First-principles data

RPA+rSE@PBEsol//r2SCAN+rVV10 predicts that ZnEt2 adsorbed on α-cristobalite SiO2(101) with 2.4 OSiMe3 and 2.4 OH per nm² (adsorbed as the whole molecule, 0.61 per square nanometre) (remark: not checked against measurements; distant slab atoms move, so it may depend on the cell's size; one of several forms of this termination) has an E_ads (negative for stable adsorption) of -0.85 eV.
ωB97M-V without VV10//ωB97X-D3(BJ) gives gaseous Ga(acac) (name: (acetylacetonato)gallium) a permanent dipole moment (PDM) of 3.05 D.
r2SCAN+rVV10 gives Ca-doped polar orthorhombic HfO2 (Pca2₁) with Ca on 3.12% of cation sites and charge-compensating vacancies on 1.56% of O sites (zero stress, single Hf31CaO63 SQS, single domain, axis 1 ∥ long axis, axis 3 ∥ P (fluorite reference)) (remark: not checked against measurements) a C44 of 93 GPa, a C55 of 90 GPa and a C66 of 128 GPa.
RPBE on r2SCAN geometries gives Ag solute in cubic NTi in Fm-3m (rich limits from the elemental reference phases or the onset of spontaneous vacancy formation, neglecting secondary compound phases) (remark: the same calculation in r2SCAN missed its lab check) an equilibrium activation energy for diffusion by the Ti vacancy mechanism, relative to its most stable site (Ti-rich limit) of 4.78 eV, an equilibrium activation energy for diffusion by the N vacancy mechanism, relative to its most stable site (Ti-rich limit) of 3.51 eV, an equilibrium activation energy for diffusion by the Ti vacancy mechanism, relative to its most stable site (N-rich limit) of 3.02 eV and an equilibrium activation energy for diffusion by the N vacancy mechanism, relative to its most stable site (N-rich limit) of 8.80 eV.
HSE06 on r2SCAN geometries gives ZnO (P63mc) with S on 6.25% of the O sites (2.6×10²¹ cm⁻³) (periodic array of neutral dopants, at the undoped r2SCAN lattice, no spin-orbit coupling) (remark: not checked against measurements) a dopant-induced CB edge shift (host-core reference) of 0.180 eV, a retained spectral weight at the conduction band minimum (CBM) of 94 % and an atom-projected weight of S at the conduction band edge E_C of 2.7 %.
HSE06 + transition-state theory with a kT/h prefactor predicts that a Si dangling bond (backed by two Ge and one Si) near the interface of HfO2/SiO2 on Si0.75Ge0.25(001) strained to Si (0.6 Å into the Si0.75Ge0.25 from interface 4, the lower (001) face of Si0.75Ge0.25 against SiO2, total charge +1, reaction: Si-H + H in a bond of the channel → bare Si + H2) (remark: one path at one site in one model; an end point may not be fully relaxed; this method missed its lab check) has a log10(k_forward [s⁻¹]), ZPE included, at 125 °C of 4.2 and a log10(k_forward [s⁻¹]), ZPE included, at 400 °C of 8.0.
r2SCAN predicts that tetragonal Si2W in I4/mmm (C11b phase, under uniaxial compressive stress along [100]) has a tensile modulus at low strain of 419 GPa.
LAK on r2SCAN geometries predicts that a Ga atom (with a share of the trapped electrons; neighbours O at 1.85, 1.88 and 1.94 Å; nearest metal In at 2.69 Å; 3.0 Å from the defect) at interstitial H (charge -1; as a hydroxyl; nearest metals Ga at 2.4 Å, Zn at 2.7 Å, In at 2.7 Å, Ga at 2.9 Å and Ga at 3.0 Å) in amorphous InGaZnO4 (remark: such values missed their lab check; a learned potential made the glass; metals trap two of the electrons, and in HSE06 such forms are almost never as stable as charge +1; includes a lasting rearrangement of the glass) has a ⁷¹Ga quadrupole coupling C_Q (eQV_zz/h) of 20.2 MHz and an EFG asymmetry parameter η of 0.44.
optB88-vdW//r2SCAN+rVV10 predicts that the reaction [C2H5O]* + HfCp2Me2 → Me* + [C2H5O]Hf(C5H5)2Me (HfCp2Me2 = bis(cyclopentadienyl)dimethylhafnium) at a full inhibitor layer of ethanol (bound by EtOH → C2H5O* + ½ H2; 6.7 per nm²), less one molecule per cell, on clean (110) facet of W (slab cell with a surface area of 1.48 nm²) (remark: not checked against measurements; the reference layer relaxed to a lower form; the separated products may be too high) has a reaction energy from the separated reactants to the separated products of 0.33 eV.
r2SCAN gives a freestanding (001) thin film (t = 0.84 nm) of orthorhombic NiSi in Pnma (12 atomic layers, Si termination top and bottom, bulk-truncated d_12(Si–Ni) = 0.59 Å, ordered N adatoms (5.9 nm⁻²) on the top face only) a separation of atomic planes 1 and 2 from the top after relaxation of 0.776 Å, a separation of atomic planes 2 and 3 from the top after relaxation of 0.640 Å and a separation of atomic planes 3 and 4 from the top after relaxation of 0.492 Å.
r2SCAN+rVV10 gives a single O atom adsorbed on free-standing puckered GeSe monolayer (remark: the same atoms are lower as another defect; an unsure charge correction; such values missed their lab check) a transition level (0/2-) above E_v of 1.15 eV, a transition level (0/2-) below E_c of 0.45 eV and a vacuum-referenced (0/-2) charge transition level of -3.83 eV.
ωB97M-V//r2SCAN+rVV10 predicts that bis(ethylcyclopentadienyl)ruthenium adsorbed on a full inhibitor layer of trimethoxy(propyl)silane (bound by Si(nPr)(OMe)3 + H* → SiC5H13O2* + CH4O; 2.5 per nm²) on amorphous HfO2 surface bearing 6.7 OH groups per nm² (slab cell with a surface area of 1.19 nm²) (remark: not checked against measurements; one patch of a glass that a learned potential made) has a non-dissociative adsorption energy (negative if bound) of -0.89 eV.